First-principles data

With r2SCAN+rVV10, we obtain for the band of the antisymmetric deformation of CH3 bonded to N (4 modes per cell) at the reacting site after the step O-H* + SiMe2(NMe2)2 → O-SiMe2(NMe2)* + HNMe2 on (101) surface of α-cristobalite SiO2 with 4.9 Q³ silanols/nm² (1.6 nm² cell) (remark: such values missed their lab check in r2SCAN+rVV10; the product may have lower forms) an intensity-weighted band centre (harmonic) of 1496 cm-1 and an ω_harm (D in place of H) of 1074 cm-1. Calculations on the H_i–H_i center in diamond cubic Si (charge 0, nearly D2d symmetry, local vibrational mode: the highest of 4, mainly a stretch of H-H) with HSE06 at r2SCAN's lattice yield a harmonic wavenumber for a supercell of 64 lattice sites with single-k-point sampling of 3853 cm-1. With PBEsol, we obtain for the band of the torsion of CH3 bonded to N (mixed with the skeletal bend at Hf bonded to three N and O; 2 modes per cell) at the reacting site after the step O-H* + Hf(NMe2)4 → O-Hf(NMe2)3* + HNMe2 on Ge(100)-(2×1), with one OH and one H on each dimer, and every OH on the same side of the row (1.3 nm² cell) (remark: the product may have lower forms) an intensity-weighted band centre (harmonic) of 273 cm-1. Calculations on the Be_Si–O_i center in 4H-SiC (space group P63mc, hexagonal) (4H polytype, charge -2, Cs symmetry, local vibrational mode: the highest of 5, mainly a stretch of C-O) with RPBE at r2SCAN's lattice yield a wave number within the harmonic approximation of 1156 cm-1. Calculations on the N_O–N_O center in monoclinic HfO2 (charge +4, at a 3-fold site of O, C1 symmetry, local vibrational mode: the only one, mainly a stretch of N-N) with HSE06 at r2SCAN's lattice (remark: its lab check passed, but had no case like this) yield a wave number within the harmonic approximation of 2391 cm-1. With r2SCAN+rVV10, we obtain for a loss peak (mostly the O-H stretch of OH bonded to Al) in the infrared difference spectrum (after less before, reacting groups only, field normal to the surface, 20 cm-1 line width) of the step O-H* + SiMe3(NMe2) → O-SiMe3* + HNMe2 on amorphous Al2O3 with 7.2 OH per nm² (1.1 nm² cell) (remark: such values missed their lab check in r2SCAN+rVV10; one small patch, and a learned potential made the glass; the product may have lower forms) a wave number (harmonic) of 3892 cm-1. With PBEsol at r2SCAN's lattice, we obtain for the S_O–H_i center in beta-Ga2O3 (charge +1, at a 3-fold site of O, C1 symmetry, local vibrational mode: the highest of 2, mainly a stretch of O-H) (remark: the structure may be metastable in r2SCAN; rough, as the stretch pulls hard on its neighbours) a wave number within the harmonic approximation of 3248 cm-1. Calculations on the band of the bend of NH bonded to two Si (the highest in wavenumber of 4 such; one mode per cell) at the reacting site after the step N-H* + Si(nPr)Cl3 → N-Si(nPr)Cl2* + HCl on β-Si3N4(0001) surface terminated with 6.0 NH2 and 6.0 NH per nm² (1.5 nm² cell) with PBEsol (remark: such values missed their lab check in r2SCAN+rVV10; the product may have lower forms) yield a wave number (harmonic) of 1257 cm-1. With RPBE at r2SCAN's lattice, we obtain for C on O's site next to Si on Zr's site in monoclinic ZrO2 (space group P21/c) (charge +2, at a 3-fold site of O, C1 symmetry, local vibrational mode: the highest of 2) (remark: its lab check passed, but had no case like this) a wave number within the harmonic approximation of 1013 cm-1. Calculations on gaseous TeOCl⁻ (singlet, anion of: chlorooxotellurium) with ωB97X-D3(BJ) (remark: a ground state's spin is unsure) yield a harmonic wave number ν̃ of vibration 1 of 3 in order of increasing energy of 168 cm-1, a harmonic wave number ν̃ of vibration 2 of 3 in order of increasing energy of 285 cm-1 and a harmonic wave number ν̃ of vibration 3 of 3 in order of increasing energy of 796 cm-1. Calculations on the Vac_Ga–H_i center in wurtzite GaN (space group P63mc, hexagonal) (charge -2, Cs symmetry, local vibrational mode: the 4th highest of 4, mostly of atoms other than the defect's H, in a phonon gap) with r2SCAN (remark: its lab check passed, but had no case like this) yield a wave number within the harmonic approximation of 474 cm-1, a harmonic LVM frequency ω after D-for-H substitution at the defect of 463 cm-1 and a harmonic LVM frequency for ¹⁵N instead of ¹⁴N at one nitrogen located 1.03 Å from the defect hydrogen of 463 cm-1.